Computed values

With HSE, we obtain for ScZn3GaSe6 in R3m an average electron effective mass of 0.16 m_0.